Calculated properties

V_O in a-In-Ga-Zn-O (In:Ga:Zn = 2:1:2), S6 (161-atom structural model) | DD-PBE0 + transition-state theory with r²SCAN prefactors (remark: a learned potential made the glass; not checked against measurements; the highest saddle's energy is only estimated; corrected for the glass's own relaxation) | activation energy for defect diffusion (charge +2, 100–400 °C): 1.63 eV | log₁₀(D₀ / cm² s⁻¹) for charge state +2, 100–400 °C: -2.0
F interstitial in amorphous Ga-Zn-O (Ga:Zn = 5:1), fluoride site at q = -1, bond lengths F–Ga 1.96 Å and F–Zn 2.04 Å, E<sub>F</sub> at the CBM, referenced to ½F<sub>2</sub> | DD-PBE0 (remark: a learned potential made the glass; not checked against measurements; one site in one model) | charged-state formation energy (q = -1): -4.30 eV
densified amorphous SiO2, one HCl molecule, at one cell's bottleneck, in a ring of 9 Si and 9 O atoms, centred 1.99 Å from the nearest atom of the undisturbed glass, closest contact H to O 1.51 Å | PBE0-D3(BJ) on r²SCAN+rVV10 geometries (remark: not checked against measurements; the glass is a bond-switching model; for the intact gas, which may also react with the glass; the top is approximate, as no saddle converged) | permeation energy barrier ΔE<sub>perm</sub> (top of the easiest pathway through the glass, with the free gas as zero): 2.23 eV | overall diffusion barrier along the optimal minimum-energy path (MEP) through the glass, referenced to the lowest-energy site: 2.18 eV
fluorinated monoclinic HfO2(-111), with 18.3 F per nm², I atom (in HfI3; bonded to Hf; one of 3 alike) of reacted HfI4 (split into HfI3 (on F) and I (on Hf)), coverage 0.76 per nm² | HSE06 ΔSCF on r²SCAN+rVV10 geometries (remark: not checked against measurements; the surface is metastable, as it has a lower form; other products may be lower) | I 3d5/2 XPS chemical shift referenced to the I atom bonded to Hf in the free HfI<sub>4</sub> molecule: -1.20 eV